Simulation summary

Task: estimate the HSE06 on r²SCAN geometries result for an O atom (bonded to 3 Ga at 1.81 to 1.93 Å) in a-Ga-Zn-O (cation ratio Ga:Zn = 5:1) (quenched, defect-free, sample ID 1) (remark: such values missed their lab check; a learned potential made the glass).
Answer: ¹⁷O NMR quadrupolar coupling parameter C_Q 6.02 MHz

Q: What does optB88-vdW//r²SCAN+rVV10 give for the reaction [C4H9S]* + Hf(NMe2)4 → NMe2* + [C4H9S]Hf(NMe2)3 (Hf(NMe2)4 = tetrakis(dimethylamido)hafnium) at a full inhibitor layer of butanethiol (bound by BuSH + OH* → C4H9S* + H2O; 3.0 per nm²), less one molecule per cell, on hydroxylated m-ZrO2(-111) surface (4.5 bridging OH/nm²) (in-plane cell area 1.33 nm²) (remark: not checked against measurements)?
A: The overall energy change of reaction from isolated reactants to isolated products is 0.82 eV.

Q: What does r²SCAN ΔSCF on r²SCAN+rVV10 geometries give for a Cl atom (bonded to Zn, and to Zn of the surface) of intact adsorbed ZnCl2 on clean amorphous InGaZnO4 (adsorbate coverage of 0.86 per nm²) (remark: not checked against measurements; one small patch, and a learned potential made the glass)?
A: The Cl 2p3/2 binding energy shift relative to Cl bonded to Zn in gas-phase ZnCl2 is -0.96 eV, the ΔBE_initial(Cl 2p3/2) vs. Cl bonded to Zn in ZnCl2(g) is 0.56 eV and the final-state contribution to the Cl 2p3/2 core-level shift relative to Cl bonded to Zn in gas-phase ZnCl2 is -1.52 eV.

Q: What does HSE06 on r²SCAN+rVV10 geometries give for polar orthorhombic (Pca21) ZrO2 with Gd on 6.25% of the cation sites and compensating vacancies on 1.56% of the O sites (film orientation (001), biaxial strain +2%, one Zr30Gd2O63 SQS, switching path: uniform, via tetragonal) (remark: not checked against measurements; the tetragonal structure is no minimum here, so the path may pass by others)?
A: The barrier height for polarization switching is 24.1 meV per formula unit.

Q: What does optB88-vdW//r²SCAN+rVV10 give for the reaction [C2H3O2]* + MoCl5 → Cl* + [C2H3O2]MoCl4* at a full inhibitor layer of acetic acid (bound by AcOH → C2H3O2* + ½ H2; 7.2 per nm²) on Pt (111), bare (in-plane cell area 1.67 nm²) (remark: not checked against measurements; a product has no bond to the surface, and might desorb)?
A: The ΔE_rxn (separated reactants → adsorbed products) is -1.35 eV.

Q: What does r2SCAN give for a Cu_{N} center in Ta4N3 in I4/mmm (ordered alloy, lowest-energy inequivalent site)?
A: The Bader charge on Cu is -1.33 e, the Cu magnetic moment is 0.0 μ_B, the defect relaxation volume is 10.6 Å3 and the d_min(Cu-Ta) is 2.37 Å.

Q: What does ωB97M-V//PBE0-D3(BJ) give for the gas-phase reaction As(OMe)3 + H2O → As(OH)(OMe)2 + MeOH (remark: not checked against measurements; the barrier from the reactants' complex may be much higher)?
A: The Δ‡H (one step, 298 K, from separated reactants) is 96.6 kJ mol⁻¹, the GTS − ΣG(separated reactants) at 298 K and 1 bar, one step is 145 kJ mol⁻¹, the GTS − ΣG(separated reactants) at 500 K and 1 bar, one step is 178 kJ mol⁻¹ and the GTS − ΣG(separated reactants) at 700 K and 1 bar, one step is 210 kJ mol⁻¹.

Q: What does a mean-field microkinetic model on RPBE//rev-vdW-DF2 (worse than guessing on published processes) give for thermal ALD of PtSi on Si-terminated PtSi(011) (axes b < a < c) from Pt(CH3)2(cod), then SiCl4, then H2 (doses: 10 Pa for 2 s then 100 Pa for 10 s then 100 Pa for 10 s, with 5 s purges, cod: 1,5-cyclooctadiene) (remark: this model missed its lab check; growth from the precursor alone may be false; the model has no sink for the precursor's carbon, so any that stays limits growth; some by-products' volatility is assumed; no growth of PtSi, with solid SiC favoured; that may be false, as this functional puts deposition too far uphill)?
A: The net growth per cycle of platinum at a deposition temperature of 100 °C is 0.00 atoms/nm² and the net growth per cycle of silicon at a deposition temperature of 100 °C is 0.00 atoms/nm².